Calculated properties

Formula, Case, Theory, Center-to-ligand Al-H separation [Å], Center-to-ligand Al-C separation [Å], Minimum C-Al-H angle [deg], Largest C–Al–H bond angle [deg], Angle H-Al-H [deg]
gaseous AlH2(vinyl)⁺, "doublet, cation of: dihydrido(vinyl)aluminium", ωB97X-D3(BJ), 1.558, 2.116, 107, 110, 143